First-principles data

1. HfO2 (Pca2₁), coherent with the (111) plane of the polar phase at +1% biaxial strain, in its own most stable orientation: r²SCAN+rVV10 effective coordination number of Hf 6.8, mean bond length of Hf 2.138 Å, effective coordination number of O 3.4, mean bond length of O 2.137 Å
2. tetragonal (P42/nmc) Hf0.5Zr0.5O2, clamped to the polar phase's (111) plane at -1% biaxial strain, in its own lowest orientation, one quasi-random Hf16Zr16O64 cell: r²SCAN+rVV10 effective coordination number of Hf 6.6, mean bond length of Hf 2.137 Å, effective coordination number of Zr 6.7, mean bond length of Zr 2.151 Å, effective coordination number of O 3.3, mean bond length of O 2.144 Å